First-principles data

Tl4As2O7 [P-3m1] by r²SCAN => formation energy relative to the convex hull 16 meV per atom, cohesive energy of the solid 3.81 eV atom⁻¹, theoretical density 7.63 g/cc, formation energy with SOC -1.144 eV atom⁻¹
MgZr2TaN4 [P2/m] by r²SCAN => Zr 4d orbital occupancy per atom 2.4, zirconium 4d band centre (filled states only, Fermi level at zero) -4.50 eV, Ta 5d orbital occupancy per atom 3.1, tantalum 5d band centre (filled states only, Fermi level at zero) -4.70 eV, N 2p orbital occupancy per atom 4.3, nitrogen 2p band centre (filled states only, Fermi level at zero) -5.25 eV
MgCr3Am4O12 [P-1] by r²SCAN+U => volume per atom 11.4 A^3/atom
MnRh5Ga4 [P4/mmm] by r²SCAN => PDOS(E_F) of manganese 3d orbitals per eV per atom of Mn 0.12, PDOS(E_F) of rhodium 4d orbitals per eV per atom of Rh 0.22, PDOS(E_F) of gallium 4s orbitals per eV per atom of Ga 0.039, PDOS(E_F) of gallium 4p orbitals per eV per atom of Ga 0.095
MgIn5 [C2/m] by r²SCAN => shortest Mg–In distance 3.16 angstrom, In–In nearest-neighbor distance 3.24 angstrom
Y2Ni3 [Immm] by r²SCAN => formation energy from the elements -0.34 eV atom⁻¹
Ag3Ru(NH3)6(CN)6·2H2O [P-1] by r²SCAN+rVV10 => formation energy relative to the convex hull 163 meV per atom, cohesive energy of the solid 4.04 eV atom⁻¹, theoretical density 2.55 g/cc
Ba7Sc6Al2O19 [P63/mmc] by r²SCAN => hole eff. mass (ab plane) 1.4 m₀
LaAuS2 [Pc] by r²SCAN+rVV10 => electron effective mass m* 0.58 m₀
BiIrS [P21/c], recoil-free γ-ray resonance absorption by iridium-193 by r²SCAN => chemical isomer shift of Ir relative to iridium metal -0.79 mm/s
Ti3Ge [Cmcm] by r²SCAN => unscreened plasma frequency 1.79 eV, v_F,rms 2.11 ×10⁵ m/s, ρ_0 × λ 34.9 ×10⁻¹⁶ Ω m², plasma frequency along the direction where it is lowest 1.65 eV, largest principal value of ω_p 1.87 eV, resistivity–mean free path product along the best axis 31.5 ×10⁻¹⁶ Ω m²
Rb2TcI4Cl2 [C2/m] by r²SCAN+rVV10 => energy separation to the next valence band of the same spin 0.25 eV
Sr2AlSi3 [Imm2] by r²SCAN => Al 3p orbital occupancy per atom 2.5, aluminum 3p band centre (filled states only, Fermi level at zero) -2.81 eV, Si 3p orbital occupancy per atom 3.3, silicon 3p band centre (filled states only, Fermi level at zero) -2.92 eV
Na3RuO4 [C2/m] by r²SCAN => incompressibility 75 GPa
Tl2Cr2SiTe6 [C2/m] by r²SCAN+rVV10 => calculated bandgap 0.00 eV
SrSn5Te6 [C2/m] by r²SCAN+rVV10 => electron effective mass m_e* at 8° to [10−1] 0.12 m₀, effective electron mass m*_e (⊥ to that direction) 0.25 m₀